First-principles data

SiO2(101) (α-cristobalite, single SiOH: 4.9 nm⁻²), surface O atom (bonded to Si, and to Hf of the adsorbate; 0.3 Å below the adsorbate-free surface's top heavy atom) beside the adsorbed product of the step O-HfBr3* + H2S → O-HfBr2(SH)* + HBr (earlier: HfBr4 binds at O-H and loses Br as HBr), at a coverage of 0.61/nm²
functional: r²SCAN+rVV10
remark: the product may have lower forms
O-Si bond distance: 1.62 Å
r(O_surf–Hf_ads): 1.92 Å

gas-phase dissociative electron attachment e⁻ + IrCp(C2H4) → IrCp⁻ + C2H4
functional: B2GP-PLYP-D3(BJ)//ωB97X-D3(BJ)
remark: not checked against measurements
thermodynamic threshold energy at 0 K: 1.99 eV